Calculated properties

Compound	Space group	System	Theory	Remark	Result
tetragonal Al$_{2}$AsSb	P-4m2	Si$_\text{i}$ defect, atomically ordered alloy	r²SCAN+rVV10	-	QTAIM charge of the Si atom with the defect in the +2 charge state 0.11 e; QTAIM charge of the Si atom with the defect in the 0 charge state -0.69 e
cubic MgSe$_{4}$Zn$_{3}$	P-43m	Si$_\text{i}$ defect, atomically ordered alloy	DFT-r2SCAN	the guest may have taken a host atom's site	QTAIM charge of the Si atom with the defect in the +4 charge state 2.12 e
substitutional Si on the S site in freestanding 1T-ZrS$_{2}$ monolayer	-	-	DFT-HSE06	such sites, shapes and spins missed their lab check	Bader charge of Si for the defect in charge state 0 -0.20 e; spin magnetic moment per supercell, charge state -1 1 Bohr magnetons; nearest-neighbour Si–Zr distance in charge state -1 2.56 angstrom; Bader charge of Si for the defect in charge state -1 -0.82 e; spin magnetic moment per supercell, charge state -2 0.0 Bohr magnetons; nearest-neighbour Si–Zr distance in charge state -2 2.56 angstrom